Computed values

Within DFT-PBEsol, Cu2SiSe4 (I-42m) (+2.4% biaxial strain in the (110) plane) is found to have a DOS near EF (about ±0.2 eV) of 0.720 states/eV per atom, a total energy per atom referenced to zero strain of 4.757 meV/atom and an average in-plane normal stress (+ tensile, − compressive) of 1.529 GPa.

Within DFT-PBEsol, B6NAs5 (Pmm2) (remark: doubtful: the gap is so narrow that the bands may be inverted) is found to have a harmonic mean of the directional hole effective masses of 0.239 mₑ.

Ca4Se3 (calcium selenide) (R-3m) was studied in DFT-r2SCAN, where its a equals 4.159 Å, its unit-cell parameter c equals 40.82 Å, its density ρ equals 3.236 g/cm³, its average nearest-neighbor distance equals 2.956 Å, its minimum first-shell distance around Se equals 2.954 Å and its largest Se–ligand distance in the first coordination shell equals 2.966 Å.

Cs2NaFeI6 (cesium sodium iron iodide) (P-3m1) was studied in PET-OMat-S (machine-learned potential), where its V/N equals 45.2 Å^3/atom.

RbCuInF6 (rubidium copper indium fluoride) (P312) was studied in PBEsol+DMFT, where its long-time d-shell moment in the paramagnet (maximum over sites) equals 0.961 μ_B and its largest equal-time local magnetic moment of any d shell equals 0.981 μ_B.

face-centered cubic Nb was studied in DFT-PBEsol (remark: doubtful: the cell is unstable against strain in DFT), where its elastic constant C11 equals -25.23 GPa, its elastic constant C12 equals 275.8 GPa and its elastic constant C44 equals -63.15 GPa.

In5Bi3S3 (Pmm2) was studied in DFT-PBEsol, where its reflectance R at λ = 589 nm equals 37.74 %, its absorption index k at 589 nm equals 1.722, its optical constant n at 193 nm equals 1.051 and its absorption index k at 193 nm equals 1.702.

MnIn2SnO6 (manganese indium tin oxide) (R3) was studied in DFT-HSE06, where its magnetization M equals 0.50 Bohr magnetons per atom.

NiPt7Sn intermetallic (Imm2) was studied in MACE-MPA-0 (machine-learned potential), where its Hill shear modulus equals 48.59 GPa, its E_Hill equals 135.7 GPa, its VRH Poisson's ratio equals 0.397, its longitudinal wave velocity of the polycrystalline aggregate equals 3.950 km s⁻¹, its transverse elastic wave velocity in the polycrystal equals 1.635 km s⁻¹ and its Debye characteristic temperature from elastic data equals 220.1 K.

Within DFT-r2SCAN, Y5AgIn4 intermetallic (P4/mmm) is found to have an a of 3.585 Å, a unit-cell parameter c of 20.18 Å, a density ρ of 6.475 g/cm³ and an average nearest-neighbor distance of 3.224 Å.

Rb2NaSbO4 (I-4) (on the lattice of K2NaSbO4) was studied in DFT-PBEsol, where its average nearest-neighbor distance equals 2.163 Å and its average of the 4 shortest interatomic distances from the Rb site equals 2.807 Å.

Within MS-PBEl, ScWN3 (scandium tungsten nitride) (C2/m) (remark: doubtful: it includes the strain energy of another functional's geometry) is found to have a ΔEf of -0.77 eV atom⁻¹.

C12H10Cl2HgN2O4 (P-1) (at 0.5 GPa) was studied in rVV10, where its electron effective mass m* equals 4.15 mₑ.

Within r2SCAN+rVV10, ZrTi2SnS8 (P3m1) is found to have an electron effective mass m* of 1.08 mₑ.

Within HSE03, Mo2S2SeTe (P3m1) ((0001) in-plane biaxial strain of -3%, no out-of-plane cell relaxation) is found to have a calculated bandgap of 0.91 eV.

Measurements on unstrained Sb2S3 (Pnma) find a band gap of 1.7 eV (0 K). stibnite Sb2S3 (ε_[001] = -1.5%, uniaxial) was studied in DFT (LDA), where its calculated bandgap equals 1.15 eV.